DFT results

When HfO2 (Pca2₁) (film orientation (101), biaxial strain -3%, domain state: single, tensor axes: 1 = long axis, 3 = P direction from the fluorite reference) is calculated with DFT-LDA (remark: not checked against measurements), the piezoelectric constant d33,f of a clamped film (along its normal) is -5.16 pm/V. When polar orthorhombic (Pca21) ZrO2 with La on 6.25% of the cation sites and compensating vacancies on 1.56% of the O sites ((111) film at 0% biaxial strain, one quasi-random Zr30La2O63 cell, single domain, axis 1 the long one and 3 along the polarization as counted from fluorite) is calculated with r²SCAN+rVV10 (remark: not checked against measurements), the piezoelectric constant d33,f of a clamped film (along its normal) is -3.62 pm/V.